First-principles data

α-cristobalite SiO2(101) surface with 4.9 single silanol groups per nm², band of the bend of OH bonded to In (mixed with the torsion of OH bonded to Si; Si-O stretch of OH bonded to In and Si; 2 modes per cell) at the reacting site before the step In-O-H* + HfCl4 → In-O-HfCl3* + HCl (earlier: InMe3 binds at O-H and loses Me as CH4, then H2O replaces the grafted group's Me with OH, releasing CH4 (twice)), cell area 1.6 nm²; r2SCAN+rVV10 (remark: such values missed their lab check in r2SCAN+rVV10); ω_harm (intensity-weighted mean) 866 cm-1; vibrational wavenumber in the harmonic approximation with hydrogen exchanged for deuterium 654 cm-1